DFT results

Nb2NiSi2 (Immm) by HSE06 => B<sub>0</sub> 220 GPa
SbVS<sub>4</sub> (P2/m), 2D form, 1-layer-thick film by rev-vdW-DF2 => heat of formation -0.54 eV/atom
CuAl<sub>5</sub> (Pmmm), (110)-oriented surface, slab thickness = 6.7 Å by r2SCAN => surface energy γ 0.87 J/m²
V<sub>3</sub>Ru (Fm-3m) by PBEsol => volume 12.9 Å3/atom
La4P3Sb (Pmmm), C substituting for P (site 2 of 2), 1 in 12 by PBEsol => ΔE<sub>sub</sub> 4.88 eV
Ti<sub>2</sub>Pd<sub>2</sub>Ni<sub>2</sub>InAl (P-4m2), substitutional silver impurity at the palladium site, substitution level 1/8 by r2SCAN+rVV10 => density of states N(E) averaged over approximately E<sub>F</sub> ± 0.4 eV 0.698 states/eV per atom
TaV<sub>4</sub>Pd (Cmmm) by PBEsol => heat of formation -0.08 eV/atom
Cd<sub>3</sub>ZnSe<sub>3</sub>Te (R3m), substitutional arsenic impurity at the tellurium site, substitution level 1/4 by HSE06 => calculated largest E<sub>g</sub> near the Fermi energy 1.357 eV, calculated energy gap between occupied and unoccupied states 0.000 eV